monoclinic RbAsS2 [Cc, no. 9] | TPSS | electron effective mass: 1.54 m_e
NaLi2VO4 [I-42m] | DFT-r2SCAN | electron effective mass: 2.22 m_e
tetragonal Rb5AgO2Te [P4/mmm, no. 123] | r²SCAN+D4 (remark: doubtful) | electron effective mass: 0.60 m_e
orthorhombic ordered Ca2Si0.5Ge0.5O4 [F222, no. 22] | vdW-DF3-opt2 | electron effective mass: 0.44 m_e